formula  space group  theory  remark  result
ZrOF2  Pca21  r²SCAN+rVV10  -  hole effective mass along the a axis 1.8 m0; effective mass of holes in the c direction 1.9 m0
BiS2Sc  No. 13  r²SCAN+rVV10  -  free-carrier plasma energy without interband screening 4.19 eV; lowest principal unscreened plasma frequency 0.79 eV; lowest-energy plasmon 7.40 eV; percentage of solar radiation absorbed by an opaque slab 55 %; visible transmittance T_vis at a film thickness of 10 nm 38 %; spectral width of the hyperbolic regime 1.16 eV
Cl3Rb  No. 62  r²SCAN + SOC  -  valence-band spin splitting Δ_v 0.00 meV; coefficient α of the SOC-induced valence-band spin splitting 0.00 eV Å; conduction-electron spin splitting 0.00 meV; conduction-band spin-splitting coefficient α 0.00 eV Å
Fe4WZr  No. 216  r2SCAN meta-GGA  -  free-carrier plasma energy without interband screening 3.55 eV; lowest-energy plasmon 19.86 eV; percentage of solar radiation absorbed by an opaque slab 39 %; visible transmittance T_vis at a film thickness of 10 nm 15 %; average interband contribution to Im(ε) in the 800–2500 nm range 45
MgPt6Rh  No. 123  r2SCAN meta-GGA  -  formation energy per atom -0.31 eV atom⁻¹
C8H7ClO2Ru  No. 14  r²SCAN+rVV10  -  ΔE_hull 187 meV atom⁻¹; E_coh per atom 5.10 eV atom⁻¹; ρ 2.06 g cm⁻³
EuOsIrSi2  I-4m2  r2SCAN meta-GGA  -  absolute local spin moment on Eu including SOC 6.63 μB; net spin moment with SOC 6.75 μB per formula unit
CrLi2S4Ti  No. 10  r2SCAN meta-GGA  -  μ_0M 0.18 T; electron spin polarisation at ε_F -100 %
Mn3SiN  Cmcm  r2SCAN meta-GGA  -  net magnetization 0.00 μB per atom
Ce2Ni2Zn  Immm  r2SCAN meta-GGA  -  Ni–Zn nearest-neighbor distance 2.61 Å; Ce–Ni nearest-neighbor distance 2.73 Å
B2 ZrRu  Pm-3m  r2SCAN meta-GGA  -  Zr–Ru nearest-neighbor distance 2.82 Å
AgO8S2Se  No. 12  r²SCAN+rVV10  -  elastic constant C44 25.6 GPa; elastic constant C55 7.4 GPa; elastic constant C66 7.2 GPa; elastic constant C15 6.3 GPa; elastic constant C25 6.6 GPa; elastic constant C35 1.8 GPa
CoFeZr2  No. 123  r2SCAN meta-GGA  -  μ_0M 0.24 T; electron spin polarisation at ε_F 31 %
Br6MgRb2V  No. 166  r²SCAN+U+rVV10  -  ΔE_hull 23 meV atom⁻¹; ρ 4.03 g cm⁻³
TiV3B4  Pmm2  r2SCAN meta-GGA  -  Ti 3d partial density of states at the Fermi level per eV per Ti atom 0.43; V 3d partial density of states at the Fermi level per eV per V atom 0.58; B 2p partial density of states at the Fermi level per eV per B atom 0.038
Pd2InSn  Imma  r2SCAN meta-GGA  -  cell volume per atom 18.7 Å3/atom
Mg2Pd4BiSb  R-3m  r2SCAN meta-GGA  -  mean Mg Bader volume 5.9 Å³; mean Pd Bader volume 21.5 Å³; mean Bi Bader volume 23.6 Å³; mean Sb Bader volume 20.8 Å³
H2SSi  No. 59  HSE06 hybrid DFT  -  calculated band-gap energy 4.34 eV
LiNbO3-type GeO3Zn  No. 161  r2SCAN meta-GGA  -  elastic constant C11 425 GPa; elastic constant C12 179 GPa; elastic constant C13 126 GPa; elastic constant C33 340 GPa; elastic constant C44 102 GPa; elastic constant C14 6.9 GPa
PuSn2  No. 141  r2SCAN meta-GGA  -  Sn 5p orbital occupancy per atom 2.3; Sn 5p-band center vs. E_F (occupied states) -2.55 eV
BaCl8H2Sn  No. 2  r²SCAN+rVV10  -  effective hole mass 10° away from the [1−10] direction 1.7 m0; effective hole mass 14° away from the [110] direction 3.8 m0; hole effective mass at 4° from the normal to the ab plane 21 m0
Cu3S24Ta8  No. 6  r2SCAN meta-GGA  -  shortest S–S distance 2.05 Å; Ta–S nearest-neighbor distance 2.16 Å; Cu–S nearest-neighbor distance 2.27 Å
SbSn3Ti12  No. 47  r2SCAN meta-GGA  -  cell volume per atom 18.2 Å3/atom
CaF5Mn  No. 14  r²SCAN+U  -  magnetic transition temperature (MFA) 108 K; Curie-Weiss temperature θ_CW -107 K; spin wave (SW) bandwidth W_SW 14 meV; maximum spin-wave velocity 8.4 km/s
B3CrO9Sr3  No. 148  r²SCAN+U  -  calculated direct band gap 3.40 eV
AgGaMg14  No. 38  r2SCAN meta-GGA  -  mean Mg Bader volume 16.2 Å³; mean Ag Bader volume 42.4 Å³; mean Ga Bader volume 41.1 Å³
Ba3O8Si2Sr  No. 164  r2SCAN meta-GGA  -  B_0 82 GPa
FeIn2NiRh4  No. 123  r2SCAN meta-GGA  -  Fe–Rh nearest-neighbor distance 2.67 Å; Rh–In nearest-neighbor distance 2.67 Å; Ni–Rh nearest-neighbor distance 2.68 Å
Hf4In3N3Sc2  No. 15  r2SCAN meta-GGA  -  In 5p orbital occupancy per atom 2.3; In 5p-band center vs. E_F (occupied states) -2.89 eV; N 2p orbital occupancy per atom 4.1; N 2p-band center vs. E_F (occupied states) -5.46 eV
Sc4Rh2PtZn  R-3m  r2SCAN meta-GGA  metallic, and in good metals electrons carry most of the heat  ratio of bulk modulus to shear modulus 2.53; speed of sound (longitudinal) 5.06 km/s; transverse acoustic velocity 2.57 km/s; v_m 2.88 km/s; Debye temperature (Θ_D) 332 K; minimum phonon thermal conductivity 0.85 W m⁻¹ K⁻¹
La6N5S  No. 12  r2SCAN meta-GGA  -  mean La Bader volume 20.5 Å³; mean N Bader volume 17.7 Å³; mean S Bader volume 25.5 Å³
Ge2Mn2O7  No. 12  r²SCAN+U  -  electron effective mass along a direction 2° from [100] 1.8 m0; m_e*[010] 8.5 m0; effective electron mass at 2° to the ab-plane normal 45 m0